{"compound": "Cu₂In", "space_group": "#63", "method": "r2SCAN+D4", "electronic DOS in a window of about ±0.2 eV centered on the Fermi energy [states/eV per atom]": 0.270}
{"compound": "Mg₄Pd₅Au", "space_group": "#123", "method": "HSE03", "electronic DOS in a window of about ±0.2 eV centered on the Fermi energy [states/eV per atom]": 0.242}
{"compound": "CdHg4As2I4", "space_group": "P21", "system": "neutral Hg-on-Cd antisite, 44-atom cell", "method": "r2SCANh", "calculated maximum gap around the Fermi energy [eV]": 1.518, "calculated energy gap between occupied and unoccupied states [eV]": 1.518}
{"compound": "wolframite-type indium tantalate", "system": "Al_In defect, 1 in every 8 substituted", "method": "HSE", "length of lattice vector a [Å]": 4.796, "b lattice parameter [Å]": 5.762, "c [Å]": 5.130, "average bond length at the dopant site (6 nearest neighbors) [Å]": 1.984, "per-atom volume change ΔV/V_0 [%]": -2.112}
{"compound": "CsCdAs", "space_group": "#129", "method": "GGA-PBEsol", "average volume per atom [Å^3/atom]": 30.6}
{"compound": "La₆Pt₄CuAuIn₆", "space_group": "#189", "method": "PET-MAD-S 1.6 (machine-learned potential)", "elastic Debye temperature θ_D [K]": 225.0}
{"compound": "WNi₃(0001)", "space_group": "#194", "system": "6.3 Å thick", "method": "LDA", "electronic DOS in a window of about ±0.2 eV centered on the Fermi energy [states/eV per atom]": 0.722}
{"compound": "TiVO₄(010)", "space_group": "#11", "system": "11.0 Å thick", "method": "HSE", "electron affinity χ [eV]": 4.47}
{"compound": "CaSn₂(112̄0)", "space_group": "#166", "system": "11.1 Å thick", "method": "r²SCAN", "average nearest-neighbor distance [Å]": 2.996, "separation of the film's two opposite outermost atomic planes [Å]": 8.877, "shortest interatomic distance [Å]": 2.836}
{"compound": "Pd₇SiAl₈", "space_group": "#65", "system": "pair in the middle configuration", "method": "r²SCAN", "shortest Si···Si pair distance d_min [Å]": 4.313}
{"compound": "TaTe₃", "space_group": "#11", "system": "Taᵢ[0] defect, supercell of 32 atoms, under tantalum-rich conditions", "method": "LDA", "remark": "doubtful: it includes the strain energy of another functional's geometry", "energy of formation [eV]": 1.00}
{"compound": "ZrNbNiP", "space_group": "#11", "method": "PET-OMat-S (machine-learned potential)", "remark": "without LO-TO splitting", "highest-frequency Γ mode without LO–TO splitting [cm⁻¹]": 373}